Simulation summary

## gaseous Se(OH)(OtBu), name: (tert-butoxo)(hydroxo)selenium
binary-encounter-Bethe (BEB) theory on Hartree-Fock orbitals with an ωB97M-V threshold results
remark: not checked against measurements
electron energy at the peak of the ionization cross section: 78 eV

## amorphous InGaZnO₄ surface with 6.9 OH groups per nm², band of the Ga-O stretch of O bonded to Ga and Mo (mixed with the Mo-O stretch of O bonded to Ga and Mo; one mode per cell) at the reacting site before the step O-MoO2Cl* + H2O → O-MoO2(OH)* + HCl (earlier: MoO2Cl2 binds at O-H and loses Cl as HCl), supercell cross-section 1.2 nm²
r2SCAN+rVV10 results
remark: not checked against measurements; one small patch, and a learned potential made the glass; less sure, as it couples to atoms that were held
infrared intensity (per cell, field normal to the surface): 5.5 km/mol